{"formula": "fluorinated m-HfO₂(-111) slab with 18.3 F atoms per nm² of surface", "case": "surface Hf atom (bonded to 3 O and 4 F, and to F of the adsorbate; 2.2 Å below the adsorbate-free surface's top heavy atom) beside intact adsorbed hexafluorobutadiene, at a coverage of 0.76/nm²", "xc": "PBEsol ΔSCF on r2SCAN+rVV10 geometries", "remark": "its lab check passed, but had no case like this; the surface is metastable, as it has a lower form; its calibration, in a metal, may not carry over; less sure, as electrons probably drifted into a level that the hole pulls down; less sure for a transition metal in a compound", "EB(Hf 4f7/2) (adsorbate-free surface E_vac = 0, calibrated to one experimental line) [eV]": 24.28}